Calculated properties

Formula & Space group & Functional & Result \\
\hline
Cs4Rb2C32Te9 & Pmm2, No. 25 & r²SCAN+rVV10 & energy of formation -0.25 eV/atom \\
Sc2TiO5(001) surface & P21/c, No. 14 & DFT-r2SCAN & surface energy 1.00 J/m2 \\